Simulation summary

| formula | space group | case | theory | remark | result | observed |
|---|---|---|---|---|---|---|
| Sc2GeS4 | C2/m | - | HLE16 | - | conduction-band effective mass 0.99 mₑ | - |
| UPdSb₂ | P4/nmm | +1% biaxial strain parallel to (001) | HSE | - | computed energy gap 0.00 eV | - |
| CuSnBi | R3̄m | - | HSE06+D3(BJ) | - | average volume per atom 23.0 A^3/atom | - |
| Li₃CrH₆ | C2/m | - | HSE | - | average volume per atom 8.3 A^3/atom | - |
| C₃H₅NTe₂ | P1̄ | in the unit cell of C₃H₅NSe₂ | r2SCAN+rVV10 | - | computed energy gap 1.62 eV | - |
| ScCoCuSn | F4̄3m | - | GGA-PBEsol | - | average volume per atom 15.0 A^3/atom | - |
| Ag₂GeSiTe₄ | Fmm2 | under uniaxial strain of +1% in the [001] direction | GGA-PBEsol | - | density of states within about 0.2 eV of the Fermi energy 0.059 states/eV per atom; strain energy 0.190 meV/atom; stress along the uniaxial loading direction (positive for tension) 0.222 GPa | - |
| FeBi2PbO6 | R3 | R3 order with 100% unlike pairs | r²SCAN | - | average volume per atom 14.5 A^3/atom | - |
| AsSeCl | P21/m | - | LDA | - | Hill shear modulus 16.83 GPa; Hill Young's modulus EH 42.80 GPa; median optical excitation energy 3.694 eV; VRH Poisson's ratio 0.272; mh* (harmonic average over directions) 1.469 mₑ | - |
| SnS₂ | Fd3̄m | - | HSE | - | average volume per atom 23.5 A^3/atom | - |
| Hf₃RuC₂N₂ | R3̄m | - | PBEsol+DMFT | - | max. long-lived d moment (PM state) 0.099 Bohr magnetons; largest unscreened (instantaneous) d-shell local moment 1.470 Bohr magnetons; QP mass enhancement 1.069 | - |
| Pb₈Cd₂SeS₅Te₄ | Cm | - | r²SCAN | - | average volume per atom 28.8 A^3/atom | - |
| YLuLa₂O₆ | P3̄m1 | - | r²SCAN | - | median optical excitation energy 8.568 eV | - |
| USn | Pm-3m | - | PBEsol+SOC | - | density of states within about 0.2 eV of the Fermi energy 2.960 states/eV per atom; largest local spin magnetic moment μ_spin 2.360 Bohr magnetons; largest orbital moment magnitude on any atom 2.195 Bohr magnetons; total-energy difference E − E_P4/mmm 133.3 meV/atom | - |
| Pd₃PtNi₆ | Pm | Pm ordering, 18% unlike pairs | HSE | - | magnetic moment per atom 0.75 μB per atom | - |
| Ca2Ti2O5 | P4/mmm | - | r²SCAN | - | average volume per atom 12.1 A^3/atom | - |
| MoWN₄ | P6̄m2 | - | r²SCAN | - | average volume per atom 9.5 A^3/atom | - |
| InGaO₃ | Cmc2₁ | - | HSE06+D3 | - | computed minimum direct band gap 3.537 eV | InGaO3 (β-Ga2O3 type, C2/m): band gap 3.3 eV (approximate) |
| CaSiF₆ | R3̄ | under uniaxial strain of +1% in the [0001] direction | GGA-PBEsol | - | energy at which optical absorption first reaches 10 per micrometre 8.833 eV; reflectivity at 589 nm 2.765 %; refractive index n (λ = 589 nm) 1.399; Im(ñ) at 589 nm 0.000; refractive index n (λ = 193 nm) 1.486; Im(ñ) at 193 nm 0.000 | - |
| Ti₂Au₂C | R3̄m | - | MS2 | - | density of states within about 0.2 eV of the Fermi energy 0.449 states/eV per atom | - |
| Pt5CuSi | P4/mmm | on the lattice of Pt5AgSi | HSE | - | computed energy gap 0.00 eV | - |
| TaW₆Al | P4/mmm | - | HSE | - | computed energy gap 0.00 eV | - |
| In₃Ga₃N₂As₄ | P3m1 | - | GGA-PBEsol | - | C44 30.31 GPa; VRH Poisson's ratio 0.297; empirically predicted hardness HV 5.492 GPa; longitudinal sound velocity vl (polycrystalline) 4.650 km s⁻¹; aggregate shear-wave velocity VS 2.498 km s⁻¹; Debye characteristic temperature from elastic data 301.3 K | - |
| ZrMo₂SnSe₈ | P2/m | under 4 GPa pressure | GFN1-xTB (tight binding) | - | average volume per atom 19.4 A^3/atom | - |
| AuBi₃O₆ | P2/m | - | WC | - | Hill shear modulus 32.45 GPa; Hill Young's modulus EH 87.71 GPa; VRH Poisson's ratio 0.351; longitudinal sound velocity vl (polycrystalline) 3.780 km s⁻¹; aggregate shear-wave velocity VS 1.809 km s⁻¹ | - |
| Ga3AlPSb3 | R3m | +0.5% biaxial strain in the (0001) plane | r²SCAN | - | density of states within about 0.2 eV of the Fermi energy 0.033 states/eV per atom; strain energy 0.493 meV/atom; average in-plane stress (tensile positive) 0.640 GPa | - |
| RbCuMnTe₂ | I4̄m2 | under uniaxial strain of -2.4% in the [001] direction | mBJ | - | largest local spin magnetic moment μ_spin 4.154 Bohr magnetons | - |
| HfTa2CrC3 | R3m | - | PET-OMat-S (machine-learned potential) | - | average volume per atom 12.1 A^3/atom | - |
| Ga₂CS | I4̄2d | in the unit cell of Al₂CS | HSEsol | - | computed minimum direct band gap 2.338 eV; mh* (harmonic average over directions) 0.352 mₑ | - |
| InAl₄As₄Sb | R3m | +1% (0001) biaxial strain, out-of-plane dimension fixed | GGA-PBEsol | - | conduction-band effective mass 0.07 mₑ | - |
| C₁₀H₁₂N₂O₈Se₂ | P1̄ | - | r2SCAN+D3(BJ) | doubtful | conduction-band effective mass 4.19 mₑ | - |
| Sc₃Co₂Zn | P4/mmm | magnetic ordering: ferromagnetic | AM05 | - | magnetic moment per atom 0.05 μB per atom | - |